We ran DFT (PBEsol) on Rb2PoBr6 (No. 225) and found that its atomic volume is 35.2 Å^3/atom.

When ordered IrIn0.2Ga0.8 (No. 123) is calculated with BEEF-vdW, the electronic DOS in a window of about ±0.2 eV centered on the Fermi energy is 0.278 states/eV per atom.

When Cs2MgCrH6 (No. 164) is calculated with LAK, the formation energy is -0.28 eV per atom.

When the (001) face of LaCrS3 (No. 62) (13.0 Å film) is calculated with PBEsol+DMFT, the largest long-lived d-shell local moment in the paramagnetic state is 3.139 μB and the largest unscreened (instantaneous) d-shell local moment is 3.347 μB.